DFT results

Calculations on hexagonal pentaniobium trisilicide with r2SCAN+rVV10 yield a density of states within about 0.4 eV of the Fermi level of 0.652 states/eV per atom.